amorphous W50B35Ta15 by r2SCAN (remark: a learned potential made the glass) => volumetric mass density 15.71 g/cm³, average atomic coordination 11.5, bond length (mean) 2.639 Å, formation energy relative to the pure elements -0.0371 eV/atom
amorphous Si28Te72 by r2SCAN with HSE06's shift (remark: a learned potential made the glass; this method failed a lab check: Tauc gap, between like materials) => calculated optical band gap (Tauc) 1.26 eV
amorphous S43Sb31Se26 by r2SCAN+rVV10 (remark: a learned potential made the glass) => volumetric mass density 4.211 g/cm³, modulus of elasticity 19.8 GPa, bond length (mean) 2.495 Å, formation energy relative to the pure elements -0.116 eV/atom
amorphous S76Se14Si10 by r2SCAN+rVV10 (remark: a learned potential made the glass) => volumetric mass density 2.298 g/cm³, modulus of elasticity 9.98 GPa, average atomic coordination 2.20, bond length (mean) 2.128 Å, formation energy relative to the pure elements -0.113 eV/atom